DFT results

[MACE-MPA-0 (machine-learned potential)] CGe3Si3Sn (Amm2): GH = 26.35 GPa, polycrystalline Young's modulus (Hill) = 69.98 GPa, Poisson's ratio νH in the Hill approximation = 0.328, estimated Vickers hardness (empirical correlation) = 3.979 GPa, longitudinal sound velocity vl (polycrystalline) = 4.799 km s⁻¹, vt (polycrystal) = 2.429 km s⁻¹
[PBEsol] cubic Br3CdCs: longitudinal sound velocity vl (polycrystalline) = 3.134 km s⁻¹, vt (polycrystal) = 1.670 km s⁻¹, elastic Debye temperature θD = 173.2 K
[PW91] SiTi (Cmmm): average DOS within approximately ±0.2 eV of the Fermi level = 0.572 states/eV per atom, mean Fermi speed = 4.652 10⁵ m/s
[PBEsol] MgO3Zn2 (Cm), substitutional Y impurity at the Mg site (site 1 of 2), 1-in-6 replacement: energy of substitution = -0.8 eV